{"compound": "SiO2 with the STF topology at 308 K and 2 bar", "system": "adsorptive: pure CF4", "method": "VASP (PBE-D3)", "activation barrier for diffusion in the crystal [RT]": 2.00, "log10(K_H [mmol g⁻¹ bar⁻¹])": 0.600}